Computed values

According to DFT-HSE06, Cs3TaS4 [Cmc21] has a calculated band gap of 3.79 eV. At the r2SCAN+rVV10 level, LiSrAgTe2 [Pnma] shows a calculated band gap of 1.77 eV. According to GW (G0W0 from r2SCAN), IrP3H3 [C2/m] (start: r²SCAN) has a calculated band gap of 2.34 eV. At the DFT-HSE06 level, Cs2SbBr6 [R-3m] shows a calculated band gap of 0.00 eV. According to r2SCAN+rVV10, Zn3MnTe4 [P-43m] has a calculated band gap of 1.74 eV. According to DFT-PBE, K2Mg4SnSb2 [I4/mmm] has a calculated band gap of 0.58 eV. According to r2SCAN+rVV10, Mo5O14Cl2 [Pc] has a calculated band gap of 2.11 eV. At the r2SCAN+rVV10 level, ordered CoI1.5Cl0.5 [C2] shows a calculated band gap of 1.50 eV.